First-principles data

Formula & Symmetry & Case & lab value & Functional & Remark & Energy of formation [eV/atom] \\
\hline
orthorhombic BaGdAuSe$_{3}$ & Cmcm & - & - & PBE+U & - & -1.75 \\
MgCd2ZnTe4 & Pm & - & - & DFT-r2SCAN & - & -0.67 \\
tetragonal IrO$_{2}$ & P4$_{2}$/mnm & - & formation enthalpy = -242.7 kJ/mol, or -0.8385 eV/atom (298.15 K) & r2SCAN+D3(BJ) & - & -0.95 \\
monoclinic SrScGa$_{8}$ & C2/m & - & - & optB88-vdW & doubtful: it includes the strain energy of another functional's geometry & -0.31 \\
orthorhombic AuGaH$_{4}$ & Cmmm & - & - & DFT (LDA) & doubtful: it includes the strain energy of another functional's geometry & 0.22 \\
Mn2NiHgAl4 & Pmmm & - & - & PET-OMat-S (machine-learned potential) & - & -0.16 \\
monoclinic SrCaAl$_{4}$Si$_{4}$ & P2/m & - & - & MACE-MPA-0 (machine-learned potential) & - & -0.30 \\
rhombohedral Ca$_{3}$WO$_{6}$ & R$\bar{3}$ & - & Ca3WO6 (P21/c): formation enthalpy = -2930.5 kJ/mol (298 K) & DFT-r2SCAN & - & -3.09 \\
monoclinic Al$_{2}$GeSiO$_{7}$ & Cm & - & - & DFT-PBEsol & - & -2.60 \\
orthorhombic Mo$_{3}$SnS$_{4}$Se$_{4}$ & Pmm2 & - & - & vdW-DF-cx & - & -0.59 \\
monoclinic Sr$_{3}$FeGe$_{5}$O$_{14}$ & C2 & - & - & PBE+U & - & -2.49 \\
rhombohedral La$_{3}$Rh$_{2}$ & R$\bar{3}$ & - & - & DFT-PBEsol & - & -0.60 \\
tetragonal Ni$_{9}$B$_{2}$Si$_{4}$ & I$\bar{4}$2m & - & - & DFT-PBE & - & -0.46 \\
cubic TiP & Fm$\bar{3}$m & initially in the B1 phase & TiP (hexagonal, P63/mmc): formation enthalpy = -283 kJ/mol (298 K) & AM05 & doubtful: it includes the strain energy of another functional's geometry & -1.16 \\
trigonal YAlN$_{2}$ & P3m1 & - & - & PW91 & doubtful: it includes the strain energy of another functional's geometry & -1.29 \\
MgGeI$_{4}$ & - & atomically thin sheet & - & DFT-PBEsol & - & -0.92 \\
cubic NaW$_{2}$O$_{4}$ & Fd$\bar{3}$m & - & - & MS2 & doubtful: it includes the strain energy of another functional's geometry & -1.40 \\
TaSbI & P3m1 & - & - & PET-MAD-S 1.6 (machine-learned potential) & doubtful: it includes the strain energy of another functional's geometry & 0.02 \\
monoclinic SnGe$_{3}$S$_{2}$Se$_{2}$ & Pm & - & - & rVV10 & - & -0.39 \\
monoclinic CrFeV$_{2}$O$_{8}$ & C2/m & - & - & PBE+U & - & -2.20 \\
SnMgO2 & P21/m & - & - & DFT (LDA) & - & -2.08 \\
TaNbO4 & Pmmm & - & - & DFT-PBEsol & - & -2.67 \\
trigonal PbSi$_{3}$Ge$_{4}$ & P3m1 & - & - & DFT-PBE & doubtful: it includes the strain energy of another functional's geometry & 0.19 \\
tetragonal IrCo$_{2}$Al & P4/mmm & - & - & SevenNet-0 (machine-learned potential) & doubtful: it relaxed to a cell whose proportions differ from the given one's by over 8% & -0.19 \\
KZnAs & P63/mmc & - & - & MACE-MPA-0 (machine-learned potential) & - & -0.47 \\
W2Se3Te & P3m1 & - & - & r2SCAN+rVV10 & doubtful: it includes the strain energy of another functional's geometry & -0.44 \\
orthorhombic NbNCl & Pmn2$_{1}$ & - & - & SevenNet-0 (machine-learned potential) & - & -1.04 \\
tetragonal Co$_{4}$NiSn$_{10}$ & I4/mmm & - & - & DFT-PBE & doubtful: it includes the strain energy of another functional's geometry & -0.05 \\
rhombohedral AuAg$_{3}$ & R$\bar{3}$m & - & - & DFT-PBEsol & - & -0.02 \\
trigonal Hf$_{5}$TaC$_{4}$ & P3m1 & - & - & RPBE & doubtful: it includes the strain energy of another functional's geometry & -0.67 \\
MnFeGe2 & P6/mmm & - & - & DFT (LDA) & - & -0.18 \\
hexagonal TaSnS$_{4}$ & P$\bar{6}$m2 & - & - & rev-vdW-DF2 & - & -0.66 \\